Computed values

Ba2IrCu in R3m, +1.5% biaxial strain in the (0001) plane by r²SCAN+SOC → electronic density of states near the Fermi level (within about 0.2 eV) 0.526 states/eV per atom, average band velocity magnitude at E_F 2.408 10⁵ m/s, E_strain 4.466 meV atom⁻¹, mean in-plane normal stress in the tension-positive convention 1.326 GPa